r2SCAN meta-GGA gives S₆ScTi₃ [No. 2] a net magnetic moment of 0.00 μB/atom.
r2SCAN meta-GGA predicts that Au₄Cu [No. 166] has a net magnetic moment of 0.00 μB/atom.